monoclinic ZrO2 [P21/c], Ge on Zr's site next to interstitial O, charge +1, spin 1/2, about C1 symmetry, nucleus: O with 1 O at 1.32 Å and 2 Zr at 2.21 to 2.84 Å, part of the defect and with the most spin
functional: PBEsol on HSE06 geometries
remark: the sign means little, as η is near 1
¹⁷O quadrupole coupling constant: -14.1 MHz

alpha-cristobalite SiO$_2$ (101) surface carrying 4.9 × 10¹⁴ single silanols/cm², band of the bend of OH bonded to Ru and Si (mixed with the Si-O stretch of O bonded to Ru and Si; one mode per cell) at the reacting site after the step O-Ru(EtCp)* + N2H4 → O-Ru(NHNH2)* + EtCpH (earlier: Ru(EtCp)(dmpd) binds at O-H and loses dmpd as Hdmpd; dmpd = 2,4-dimethylpentadienyl), supercell cross-section 1.6 nm²
functional: rev-vdW-DF2
remark: such values missed their lab check in r2SCAN+rVV10; the product may have lower forms
ν̃_harm: 1035 cm^-1

wurtzite ZnO with Co on 16.7% of the cation sites, stress-free, one quasi-random Zn40Co8O48 cell
functional: HSE06
remark: this method missed its lab check; an electronic state is unsure
calculated energy gap (counting any defect levels): 1.92 eV

a shorted capacitor of wurtzite AlN (0001) between Cr(111) electrodes, 8 cation planes thick, bcc Cr strained to fit the film, abrupt single-domain model
functional: LDA on r²SCAN+rVV10 geometries
remark: the same calculation in HSE06 missed its lab check; an electrode reconstructed
electron barrier Φ$_e$ at the interface with negative bound polarization charge: 1.89 eV
n-type SBH (polarization into the interface): 2.26 eV
Φ$_p$ (P pointing away from the interface): 2.44 eV
E$_F$ − E$_V$ at the interface that the polarisation points towards: 2.07 eV